cubic niobium nitride [Fm-3m], in compression along [100], other stresses relaxed by RPBE (remark: in r2SCAN the structure is unstable, or nearly so, even before it's strained) → compressive load per unit instantaneous area at 0.8% axial shortening 4.90 GPa, compressive load per unit instantaneous area at 2% axial shortening 12.9 GPa, compressive load per unit instantaneous area at 4% axial shortening 28.3 GPa, compressive load per unit instantaneous area at 6% axial shortening 48.4 GPa, compressive load per unit instantaneous area at 8% axial shortening 71.3 GPa, compressive load per unit instantaneous area at 10% axial shortening 100.2 GPa
cubic zirconium nitride [Fm-3m], in compression along [100], other stresses relaxed by GGA-PBEsol → compressive load per unit instantaneous area at 0.8% axial shortening 4.43 GPa, compressive load per unit instantaneous area at 2% axial shortening 12.0 GPa, compressive load per unit instantaneous area at 4% axial shortening 27.3 GPa, compressive load per unit instantaneous area at 6% axial shortening 46.4 GPa, compressive load per unit instantaneous area at 8% axial shortening 69.5 GPa, compressive load per unit instantaneous area at 10% axial shortening 97.2 GPa
cubic aluminum arsenide [F-43m], in compression along [111], other stresses relaxed by r²SCAN (remark: past the first instability in r2SCAN) → compressive load per unit instantaneous area at 20% axial shortening 25.4 GPa, compressive load per unit instantaneous area at 22% axial shortening 26.2 GPa, compressive load per unit instantaneous area at 23.1% axial shortening 26.4 GPa, compressive load per unit instantaneous area at 24% axial shortening 26.4 GPa, compressive load per unit instantaneous area at 25% axial shortening 26.0 GPa, compressive load per unit instantaneous area at 26% axial shortening 25.1 GPa
cubic cadmium telluride [F-43m], in compression along [111], other stresses relaxed by GGA-PBEsol → compressive load per unit instantaneous area at 23% axial shortening 7.99 GPa, compressive load per unit instantaneous area at 24% axial shortening 8.14 GPa
cubic ruthenium monosilicide [Pm-3m], in compression along [111], other stresses relaxed by r²SCAN → compressive load per unit instantaneous area at 0.8% axial shortening 1.66 GPa, compressive load per unit instantaneous area at 2% axial shortening 4.65 GPa, compressive load per unit instantaneous area at 4% axial shortening 11.9 GPa, compressive load per unit instantaneous area at 6% axial shortening 22.3 GPa, compressive load per unit instantaneous area at 8% axial shortening 36.3 GPa, compressive load per unit instantaneous area at 10% axial shortening 54.0 GPa
cubic ruthenium [Fm-3m], in compression along [111], other stresses relaxed by GGA-PBEsol (remark: past the first instability in r2SCAN) → compressive load per unit instantaneous area at 16% axial shortening 98.2 GPa
hexagonal tungsten carbide [P-6m2], WC-type structure, in compression along [2-1-10], other stresses relaxed by r²SCAN (remark: the structure may change to another form before the highest stress; past the first instability in r2SCAN) → compressive load per unit instantaneous area at 22% axial shortening 217.9 GPa, compressive load per unit instantaneous area at 23% axial shortening 218.7 GPa, compressive load per unit instantaneous area at 24% axial shortening 223.0 GPa, compressive load per unit instantaneous area at 26% axial shortening 248.0 GPa, compressive load per unit instantaneous area at 28% axial shortening 286.4 GPa, compressive load per unit instantaneous area at 30% axial shortening 329.7 GPa